Calculated properties

rhombohedral Sc₂Te₃ (0001) in R3̄c
functional: r²SCAN
ionization potential: 5.83 eV